* α-cristobalite SiO2(101) with 4.9 single silanols per nm², C atom (in C9H17N2O3Zr; bonded to 3 H and N; one of 4 alike) of the adsorbed product of the step O-Zr(C5H5)(NMe2)2* + O3 → O-Zr(NMe2)2(C5H5O3)* (earlier: ZrCp(NMe2)3 binds at O-H and loses NMe2 as HNMe2), coverage 0.61 per nm²: r2SCAN+rVV10 (remark: the product may have lower forms) shortest C-H bond distance 1.09 angstrom, maximum C–H bond length 1.10 angstrom, length of the C–N bond 1.46 angstrom, height h above the top non-H atom of the adsorbate-free slab 2.4 angstrom
* (2×1)-reconstructed Si(100) surface with each dimer atom capped by one F, C atom (bonded to 3 H and N; C-N 1.47 Å; one of 2 alike) of intact adsorbed Sn(NMe2)4, at a coverage of 0.85/nm²: r2SCAN+rVV10 (remark: at best metastable, as a reacted form is lower) shortest C-H bond distance 1.09 angstrom, maximum C–H bond length 1.10 angstrom, height h above the top non-H atom of the adsorbate-free slab 0.3 angstrom